Computed values

HSE06+D3(BJ) gives S<sub>3</sub>Se<sub>2</sub>TeZr<sub>3</sub> in P3m1 (-0.8% (0001) biaxial strain) a D(E) averaged from about 0.2 eV below to about 0.2 eV above E<sub>F</sub> of 0.145 states/eV per atom, an elastic strain energy of 1.296 meV atom⁻¹ and an average of the two in-plane principal stresses (tension taken as positive) of -0.979 GPa.

LDA predicts that Lu<sub>2</sub>MoW in P4mm (same cell size and shape as Sc<sub>2</sub>WMo) has a D(E) averaged from about 0.2 eV below to about 0.2 eV above E<sub>F</sub> of 0.731 states/eV per atom and a Fermi-surface average of v<sub>F</sub> of 4.154 10⁵ m/s.

PBEsol predicts that Ga4AlN4As in I-4m2 (at 5 GPa) has a D(E) averaged from about 0.2 eV below to about 0.2 eV above E<sub>F</sub> of 0.090 states/eV per atom.

MS-B86bl gives TaGe in Cmcm a D(E) averaged from about 0.2 eV below to about 0.2 eV above E<sub>F</sub> of 0.572 states/eV per atom.

AM05 predicts that As<sub>2</sub>B<sub>3</sub>InSb<sub>2</sub> in P-4m2 has a D(E) averaged from about 0.2 eV below to about 0.2 eV above E<sub>F</sub> of 0.041 states/eV per atom.

HSE06 gives Hf<sub>3</sub>Sn<sub>2</sub>Zr in P-4m2 (-1.5% (001) biaxial strain) a D(E) averaged from about 0.2 eV below to about 0.2 eV above E<sub>F</sub> of 0.540 states/eV per atom, an elastic strain energy of 3.602 meV atom⁻¹ and an average of the two in-plane principal stresses (tension taken as positive) of -2.088 GPa.

PBEsol gives CuIn in Cmcm a D(E) averaged from about 0.2 eV below to about 0.2 eV above E<sub>F</sub> of 0.342 states/eV per atom, a Fermi-surface average of v<sub>F</sub> of 10.65 10⁵ m/s, a Drude plasma energy ħω_p averaged over directions of 8.447 eV and a ⟨ρλ⟩ (orientational average) of 8.626 10⁻¹⁶ Ω m².

LDA predicts that CrB-type BTa has a D(E) averaged from about 0.2 eV below to about 0.2 eV above E<sub>F</sub> of 0.209 states/eV per atom and a Fermi-surface average of v<sub>F</sub> of 6.732 10⁵ m/s.

revTPSS gives Fe2CoSi in F-43m (on the lattice of Fe2CoGe) a D(E) averaged from about 0.2 eV below to about 0.2 eV above E<sub>F</sub> of 0.416 states/eV per atom, a Fermi-surface average of v<sub>F</sub> of 3.975 10⁵ m/s, a spin polarization near the Fermi level of 44.95 % and a largest on-site spin moment of 2.665 μ_B.

HSE06 gives ScYZr in I4mm a D(E) averaged from about 0.2 eV below to about 0.2 eV above E<sub>F</sub> of 1.205 states/eV per atom and a Fermi-surface average of v<sub>F</sub> of 2.776 10⁵ m/s.

r²SCAN gives Ca<sub>2</sub>NiPdZn in Imm2 (+1.5% (001) biaxial strain) a D(E) averaged from about 0.2 eV below to about 0.2 eV above E<sub>F</sub> of 0.463 states/eV per atom, an elastic strain energy of 2.545 meV atom⁻¹ and an average of the two in-plane principal stresses (tension taken as positive) of 1.440 GPa.

mBEEF gives NV<sub>2</sub>W in C2/m a D(E) averaged from about 0.2 eV below to about 0.2 eV above E<sub>F</sub> of 0.665 states/eV per atom and a Fermi-surface average of v<sub>F</sub> of 3.944 10⁵ m/s.